Simulation summary

| formula | space group | case | functional | remark | result |
|---|---|---|---|---|---|
| Zr6AgIn | #200 | gallium substituting for indium (Ga_In), 1-in-4 replacement | HISS | - | electronic density of states near the Fermi level (within about 0.4 eV) 0.634 states/eV per atom |
| BaAg2SnSe3Te | #1 | indium substituting for tin (In_Sn), 1-in-4 replacement | r2SCAN meta-GGA | doubtful | ΔE_sub -0.30 eV |